{"formula": "polar o-HfO₂ with 6.25% of the cations replaced by Ti", "case": "single-domain (001) epitaxial film at -2% in-plane biaxial strain, single Hf₃₀Ti₂O₆₄ SQS, 1 ∥ long axis, 3 ∥ polarization defined relative to the fluorite phase", "xc": "r2SCAN+rVV10", "remark": "not checked against measurements", "clamped-film piezoelectric coefficient d33,f along the film normal [pm/V]": -1.75}
{"formula": "aqueous cleavage of the Si-Si bond of SiH(OH)-SiH2 in the ring SiH(OH)(SiH2)3 (a cluster model of amorphous silicon) by HF", "case": "associative pathway, 3 additional explicit waters, etchant concentration 1 mol/L", "xc": "ωB97M-V/C-PCM//B3LYP-D4", "remark": "this method missed its lab check", "complexation free energy at 25 °C (reactant complex minus separated reactants) [kJ mol⁻¹]": 22.3, "Gibbs free energy of the first transition state (Si-F bond formation and H transfer) relative to the separated reactants at 25 °C [kJ mol⁻¹]": 60.9, "Gibbs free energy of the first intermediate (adduct) relative to the separated reactants at 25 °C [kJ mol⁻¹]": 48.8, "free energy of the Si–Si cleavage transition state TS2 at 25 °C relative to the reactants at infinite separation [kJ mol⁻¹]": 61.0, "ΔG(separated reactants → Int2) at 25 °C, with the bond cleaved and a new substituent on the central atom [kJ mol⁻¹]": 24.1, "Gibbs energy ΔG of the post-reactive complex relative to the reactants at infinite separation (25 °C) [kJ mol⁻¹]": -136.1}
{"formula": "rutile stannic oxide", "case": "Li at the Sn position, charge state -3, free-carrier scattering neglected, defect concentration 1 × 10²⁰ cm⁻³, directionally averaged", "xc": "PBEsol (partly with r2SCAN force constants) + T-matrix and Boltzmann transport", "remark": "the same calculation in r2SCAN missed its lab check on dopants that give free carriers; the defect's scattering is probably a little low", "phonon thermal conductivity at room temperature with mean free paths limited to 20 nm by boundary scattering [W/(m K)]": 8.24, "phonon thermal conductivity at room temperature with mean free paths limited to 100 nm by boundary scattering [W/(m K)]": 13.5, "phonon thermal conductivity at room temperature with mean free paths limited to 1000 nm by boundary scattering [W/(m K)]": 19.7}
{"formula": "wurtzite GaN", "sg": "P63mc", "case": "S on N's site next to interstitial N, charge 0, Cs symmetry, local vibrational mode: the 2nd highest of 4", "xc": "HSE06 at r2SCAN's lattice", "harmonic frequency [1/cm]": 823}
{"formula": "zinc-blende GaAs", "sg": "F-43m", "case": "O on As's site next to a vacancy of Ga, in its lowest form at each charge", "xc": "hybrid DFT (HSE06)", "(-1/-2) charge transition level above the VBM [eV]": 0.49, "pressure coefficient of the (-1/-2) transition level relative to the valence band maximum [meV/GPa]": -9, "pressure coefficient of E_C − ε(-1/-2) [meV/GPa]": 127}
{"formula": "the gas-phase reaction Te(vinyl)Cl → TeCl + vinyl", "xc": "r2SCAN-D4//PBE0-D3(BJ)", "remark": "not checked against measurements; spin-orbit coupling is treated only roughly", "BDE at 298 K [kJ mol⁻¹]": 239.6}
{"formula": "Sn_2 supported on the 0.25 ML (2×2) phase of hcp-bound O on Ru(0001)", "case": "lowest in energy among the heaped or upright isomers", "xc": "r2SCAN+rVV10", "remark": "the slab's magnetism may be an artefact", "shortest intracluster Sn–Sn distance [Å]": 2.74, "shortest distance to a surface Ru atom [Å]": 2.67, "net Bader charge of the cluster [e]": 0.43, "net spin magnetisation of the cluster by Hirshfeld partitioning [Bohr magnetons]": 1.3, "E_adh (vs. isolated cluster at its as-adsorbed geometry, positive if bound) [eV]": 3.39}
{"formula": "polar o-phase (Pca21) HfO₂ (010) film with 6 layers of metal ions and vacuum on both sides", "case": "c-axis polarization, 2 HF added to each side of the slab, in-plane cell area 26 Å²", "xc": "HSE06 on r2SCAN+rVV10 geometries", "remark": "this method missed its lab check; sensitive to the arrangement of H; the k-mesh can miss a band edge", "bulk-referenced ionization potential (average of the two surfaces) [eV]": 8.73}